DFT results

Nb2Mn21B6 (Fm-3m, #225) by r²SCAN => B quadrupolar coupling magnitude 0.453 MHz, highest-frequency B NQR line 0.229 MHz
ZrCu6Si2 (P4/mmm) by r²SCAN => modulus of rigidity 55.7 GPa, elastic modulus (E) 149 GPa, Poisson's ratio ν 0.34, crystallographic density Dx 7.48 g/cm^3, bulk modulus (K) 156 GPa, A^U 2.1
YPd3Zn9 (C2/m) by r²SCAN => bulk modulus B 112 GPa
Hf2AuB2 (Cmmm, #65) by r²SCAN => electronic density of states N(EF) with SO coupling 0.37 per eV per atom